Simulation summary

Crystal; observed; Theory; Remark; Result
Cu with W in solid solution (650 K); -; r²SCAN; -; "free energy of segregation to grain boundaries -0.344 eV; segregation energy at the deepest site -0.516 eV; volume added per dissolved atom 5.81 Å³"
hexagonal Hf₅Ge₃(101̄0) covered by face-centered cubic Al(110); -; r²SCAN+rVV10; -; "work of separation 3.25 J/m²; shortest distance across 2.58 Å; contact potential 0.321 eV"
InSe(0001) [P6₃/mmc] covered by orthorhombic PbO(100); -; r²SCAN+rVV10; -; "work of separation 0.296 J/m²; shortest distance across 3.75 Å; interface dipole -0.213 eV"
m-LaVO₄(001) covered by body-centered cubic Nb(110), fit 3; -; r²SCAN+rVV10; this method failed a lab check: work of separation; work of separation 2.21 J/m²
Fm-3m Ir(111) on P-3m1 BaMg2As2(0001); -; r²SCAN+rVV10; this method failed a lab check: work of separation; work of separation 2.17 J/m²
orthorhombic Ba₃P₄(010) covered by cubic CoSi₂(111); -; r²SCAN+rVV10; -; "shortest distance across 2.32 Å; interface dipole 2.21 eV"
F-43m SiC(100) on Fd-3m ZnGa2O4(100), fit 2; -; r²SCAN+rVV10 with HSE06 band edges; -; "valence offset (film less substrate) 2.79 eV; conduction offset (film less substrate) 0.590 eV"
Pm-3m ScPd3(111) on R-3 ZnPtF6(01-12); -; r²SCAN+rVV10 with HSE06 band edges; this method failed a lab check: a barrier's change between two metals on one substrate; "electron barrier 0.608 eV; hole barrier 3.66 eV"
P41212 TeO2(101) on P42/m PdS(001); -; r²SCAN+rVV10; -; "work of separation 0.730 J/m²; shortest distance across 2.09 Å; interface dipole -1.03 eV"
vertical CaI₂/MoSSe heterostructure of monolayers; -; r²SCAN+rVV10; -; "binding energy 11.4 meV/Å²; spacing 3.71 Å; interface dipole -0.0751 eV"
orthorhombic SiS₂(010) covered by monoclinic LaTaO₄(001); -; r²SCAN+rVV10; -; "work of separation 0.279 J/m²; shortest distance across 2.92 Å; interface dipole -0.00187 eV"
rock-salt NiO(100) covered by tetragonal Ta₂B(001); -; r²SCAN+rVV10; -; "shortest distance across 2.11 Å; interface dipole 1.54 eV"
film of orthorhombic Sr₃P₄(110) on tetragonal BaWO₄(001); -; r²SCAN+rVV10 with HSE06 band edges; -; "valence offset (film less substrate) 4.38 eV; conduction offset (film less substrate) -0.340 eV"
hexagonal MoTe₂(0001) covered by trigonal Te(101̄0); -; r²SCAN+rVV10; -; "work of separation 0.291 J/m²; shortest distance across 3.54 Å; interface dipole 0.0666 eV"
orthorhombic Ag₂O₃(010) covered by orthorhombic CdP₂(100); -; r²SCAN+rVV10; -; "work of separation 5.10 J/m²; shortest distance across 1.51 Å; interface dipole -1.13 eV"
vertical Mo₀.₂₅W₀.₇₅S₂/MoSe₂ heterostructure of monolayers; -; HSE06 with r²SCAN's spin-orbit shift; -; "calculated lower sheet's gap 1.79 eV; calculated upper sheet's gap 2.05 eV"
Fd-3m HfMo2(110) on Pnma YScO3(100); -; r²SCAN+rVV10 with HSE06 band edges; this method failed a lab check: a barrier's change between two metals on one substrate; "electron barrier 1.97 eV; hole barrier 4.34 eV"
trigonal Se(101̄0) covered by monoclinic In₂Ge₂O₇(110), fit 2; -; r²SCAN+rVV10; -; "work of separation 0.337 J/m²; shortest distance across 2.65 Å; interface dipole 0.835 eV"
cubic NiAl(110) on an enargite-type Cu₃PSe₄(010) substrate; -; r²SCAN+rVV10 with HSE06 band edges; this method failed a lab check: a barrier's change between two metals on one substrate; "electron barrier 0.607 eV; hole barrier 0.465 eV"
trigonal SiO₂(101̄0) covered by CsCl-type HoMg(110); -; r²SCAN+rVV10; -; shortest distance across 2.04 Å
Pnma NiGe(101) on R-3m TlSbTe2(10-14); -; r²SCAN+rVV10; -; "shortest distance across 2.45 Å; interface dipole 0.382 eV"
cubic TiEuO₃; density = 6.952 g/cm³ (perovskite type, X-ray cell volume); r²SCAN; -; "density 6.94 g/cm³; energy above competing phases 15 meV/atom; cohesive energy 6.53 eV/atom; states at Fermi level 0.26 per eV per atom"
I41md TaP(103) on Fm-3m CaF2(111); -; r²SCAN+rVV10; -; "shortest distance across 2.07 Å; interface dipole 1.35 eV"
monoclinic Ga₄GeO₈(201̄) covered by cubic LaRu₂(111); -; r²SCAN+rVV10; this method failed a lab check: work of separation; work of separation 1.49 J/m²
trigonal CaZn₂As₂(101̄1) covered by orthorhombic RuB₂(001), fit 3; -; r²SCAN+rVV10; -; "shortest distance across 2.10 Å; interface dipole -0.0623 eV"
film of orthorhombic Si₂N₂O(010) on rhombohedral B(101̄1); -; r²SCAN+rVV10 with HSE06 band edges; -; "valence offset (film less substrate) -3.11 eV; conduction offset (film less substrate) 1.49 eV"
tetragonal CuBSe₂(110) covered by tetragonal TiAl₃(101); -; r²SCAN+rVV10; this method failed a lab check: work of separation; work of separation 1.82 J/m²
tetragonal PbClF(001) covered by cubic SiGe(110); -; r²SCAN+rVV10; -; "work of separation 0.348 J/m²; shortest distance across 2.28 Å; interface dipole 0.0460 eV"
film of monoclinic La₂Si₂O₇(011) on cubic LiBr(110), fit 2; -; r²SCAN+rVV10 with HSE06 band edges; -; "valence offset (film less substrate) -1.50 eV; conduction offset (film less substrate) -0.688 eV"
cubic ZnS(110) covered by cubic MgSe₂(110); -; r²SCAN+rVV10; -; "work of separation 0.630 J/m²; shortest distance across 2.41 Å; interface dipole -0.104 eV"
Fm-3m TaC(100) on I-4 BAsO4(100); -; r²SCAN+rVV10; -; "shortest distance across 1.99 Å; interface dipole -2.53 eV"
Im-3m Na(110) on P21/c Pb2O3(10-1); -; r²SCAN+rVV10; -; "shortest distance across 2.22 Å; interface dipole -1.77 eV"